First-principles data

Q: What does r2SCAN+U give for CaIn₂CrF₆ (Pmmn)?
A: The E_form is -2.75 eV per atom.

Q: What does DFT-r2SCAN give for MnNi₆Ga₅ (Cmmm)?
A: The E_form is -0.37 eV per atom.

Q: What does r2SCAN+U give for Cu₂FeTi₃(PO₄)₆ (P1)?
A: The E_form is -2.49 eV per atom.

Q: What does DFT-r2SCAN give for MgIn₄Sn₃ (Immm)?
A: The E_form is 0.07 eV per atom.

Task: estimate the DFT-r2SCAN result for Pd₇Ag (Fm3̄m).
Answer: E_form -0.02 eV per atom

Q: What does DFT-r2SCAN give for Ti₂WNi (P4/mmm)?
A: The E_form is -0.18 eV per atom.

Task: estimate the DFT-r2SCAN result for Ni2ZnSn (Fm-3m).
Answer: E_form -0.16 eV per atom

Task: estimate the DFT-r2SCAN result for YbIrGe (Pnma).
Answer: E_form -0.87 eV per atom

Task: estimate the r2SCAN+U result for Li3Mn5Cr3O16 (Cm).
Answer: E_form -2.13 eV per atom

Q: What does r2SCAN+rVV10 give for C8H16Cl5NbO2 (P-1)?
A: The E_form is -0.54 eV per atom.

Q: What does r2SCAN+rVV10 give for K₃TeCl (P2₁/m)?
A: The E_form is -1.58 eV per atom.

Q: What does DFT-r2SCAN give for CuZn(SO₄)₂ (C2/m)?
A: The E_form is -1.39 eV per atom.

Q: What does DFT-r2SCAN give for In₂WO₆ (Pnnm)?
A: The E_form is -1.97 eV per atom.

Q: What does r2SCAN+U give for La3YFe4O12 (Pm)?
A: The E_form is -2.84 eV per atom.

Task: estimate the r2SCAN+rVV10 result for Li₂SrCeCl₈ (P2/m).
Answer: E_form -2.33 eV per atom

Q: What does DFT-r2SCAN give for In₆PuO₁₂ (R3̄)?
A: The E_form is -1.96 eV per atom.